Formula; Symmetry; System; Functional; Remark; Result; experimental value
InSc3O6; Cm; +3.6% equibiaxial strain in (010), other strain components zero; PBE; -; "mean distance to the closest neighbouring atom 2.095 Å; minimum first-shell coordination distance d_min of O 2.036 Å; longest O–neighbour distance in the first coordination sphere 2.483 Å"; -
A15 Mo3Ge; Pm-3n; with the lattice vectors of Mo3Si; LAK; -; DOS within ~0.2 eV of EF 0.478 states/eV per atom; -
paraelectric lithium metaniobate; -; -; LDA; -; calculated direct band gap 2.614 eV; LiNbO3 (R3c): smallest direct gap = 3.8 eV (single crystal, optical absorption)
CsTiF3; Pm-3m; -; PBEsol; -; atomic volume 16 Å^3/atom; -
rutile (titanium(IV) oxide); -; +1.5% equibiaxial strain in (100), other strain components zero; GFN1-xTB (tight binding); -; "strain energy Es 4.533 meV per atom; mean in-plane normal stress in the tension-positive convention 5.094 GPa"; -
Mg6CdZnO8; Cmmm; -; LDA; -; formation energy -2.7 eV/atom; -
La2MnAlO6; C2/m; -; MACE-MPA-0 (machine-learned potential); without LO-TO splitting; highest optical phonon frequency at Γ 612 1/cm; -
rock-salt stannous sulfide; -; +2% equibiaxial strain in (001), other strain components zero; PBEsol; without LO-TO splitting; highest optical phonon frequency at Γ 54 1/cm; -
TiCrN2; R-3m; -; rSCAN; -; calculated band gap 0.0 eV; -
Ba3FeVO7; I4mm; -; PBE+U; -; "lattice parameter a 3.983 Å; unit-cell parameter c 22.19 Å"; -
GePbCSn; Pmm2; -; LDA; doubtful: it includes the strain energy of another functional's geometry; formation energy 0.9 eV/atom; -
FePt2Ge2; Cmcm; -; PBE; -; formation energy -0.3 eV/atom; -